DFT results

r²SCAN run on O5Se2Ti2Y2 in I4/mmm, tetragonal, temp. 300 K finished: κ_ph ∥ a = 7.2 W/mK, lattice thermal conductivity along the b axis = 7.2 W/mK, lattice thermal conductivity along the c axis = 2.8 W/mK
r²SCAN run on GeO4Ti in Cmmm, orthorhombic, temp. 300 K finished: κ_ph ∥ a = 13 W/mK, lattice thermal conductivity along the b axis = 16 W/mK, lattice thermal conductivity along the c axis = 28 W/mK
r²SCAN run on CdCu2GeS2Se2 in Fmm2, orthorhombic, temp. 300 K finished: κ_ph = 3.9 W/mK, monoisotopic lattice thermal conductivity = 3.9 W/mK, κ_ph with boundary scattering for 100 nm grains = 1.8 W/mK, thermal diffusivity due to phonons = 2.1 mm²/s, isochoric heat capacity per unit volume = 1.81 MJ/(m³ K), heat-capacity-weighted anharmonic linewidth-to-frequency ratio in percent = 3.0
r²SCAN run on hexagonal Al2O4Sr in P63, hexagonal, temp. 300 K finished: κ_ph = 1.6 W/mK, monoisotopic lattice thermal conductivity = 1.6 W/mK, κ_ph with boundary scattering for 100 nm grains = 1.5 W/mK, thermal diffusivity due to phonons = 0.75 mm²/s, isochoric heat capacity per unit volume = 2.11 MJ/(m³ K), heat-capacity-weighted anharmonic linewidth-to-frequency ratio in percent = 3.5